Computed values

When K2Zn21Se22 (space group P1) is calculated with r2SCAN+rVV10, the magnetization M is 0.00 μ_B/atom.
We ran DFT-r2SCAN on ScTiCo2Si2 (space group No. 31) and found that its magnetization M is 0.00 μ_B/atom.